compound, symmetry, functional, remark, formation energy per atom [eV atom⁻¹]
Ca4ZnSe5, "I-4m2, #119", SevenNet-l3i5 (machine-learned potential), -, -1.5
Pb2Fe2OS2F2, I4/mmm, DFT-PBEsol, -, -1.1
Sn3Be3Se4Te2, "P3m1, #156", DFT-HSE06, -, -0.4
Ba2CuAgCd2S5, "Cm, #8", AM05, doubtful: it includes the strain energy of another functional's geometry, -1.0
ordered Mg0.25Cd0.5Hg0.25Te, "P2/m, #10", DFT-PBEsol, -, -0.3
ZrTi2O, Imma, r2SCAN+D3(BJ)-ATM, "doubtful: the cells may differ in a second way, such as a distortion that only some of them made, so their differences needn't come from the stated change", -1.6
CdTl2SiSe4, "I-42m, #121", SOGGA11, doubtful: it relaxed to a cell whose proportions differ from the given one's by over 8%, -0.4
HfZrW4, F-43m, DFT-r2SCAN, -, -0.2
NbBS, "R-3m, #166", r2SCAN+D3(BJ)-ATM, -, -1.1
Cu5Au, C2/m, DFT-PBEsol, -, 0.0
YTi2Al4, "I4/mmm, #139", TPSS, -, -0.4
ordered Mg0.75Zn0.25Se, "R-3m, #166", WC, -, -1.1